Calculated properties

[r²SCAN] P at the fcc Cu Σ9 (114)[1-10] symmetric tilt GB, one solute atom per 1.08 nm² (remark: not checked against measurements; the fracture surfaces are metastable): solute segregation energy at the fracture surface, lowest-energy site of both surfaces, relative to a substitutional site in bulk Cu (negative means attraction to the surface) = -1.26 eV
[r²SCAN] Zn at the Cu(111)/Ti(0001) coincidence interface, one solute atom per 0.66 nm², matched at 4:3 surface cells, rotated by 30°, Ti strained by -0.6% and -0.6% (remark: not checked against measurements; an idealized interface, with no sites tried inside the Ti; the conductor would break within itself first): solute energy on the Ti cleavage surface minus that on a substitutional site in bulk Cu (negative means segregation) = 0.17 eV